compound & case & method & result \\
\hline
tetragonal P42/nmc ZrO$_{2}$ with La and Nb substituting 6.25% and 6.25% of the cations, respectively & ε$_{xx}$ = ε$_{yy}$ = 0% referred to the polar phase's (001) plane, this phase's own lowest-energy orientation, one SQS realization, Zr$_{28}$La$_{2}$Nb$_{2}$O$_{64}$ & r²SCAN+rVV10 & calculated density 6.075 g/cm³; effective polar vibrational mode frequency 208 cm⁻¹ \\
yttrium-doped wurtzite GaN (33.3% of cation sites) & (0001) thin film under +2% biaxial strain, one quasirandom Ga$_{32}$Y$_{16}$N$_{48}$ supercell & r²SCAN+rVV10 & calculated density 5.551 g/cm³; effective polar phonon frequency for E ⊥ c 460 cm⁻¹; effective polar phonon frequency for E ∥ c 371 cm⁻¹ \\